[Ti(NO₃)(H₂O)₅]2+ cation in aqueous media, pentagonal bipyramidal, doublet, ligand bound by 2 O; ligand, in any protonation state: nitrate
functional: ωB97M-V/SMD//B3LYP-D4 with no outer waters
net atomic charge of titanium from intrinsic atomic orbitals: 1.47 e
intrinsic atomic orbital (IAO) charge of the NO₃ ligand: -0.57 e
IAO group charge averaged over the water ligands: 0.22 e
maximum hydrogen IAO charge: 0.450 e
spin population ρ_s(Ti): 0.99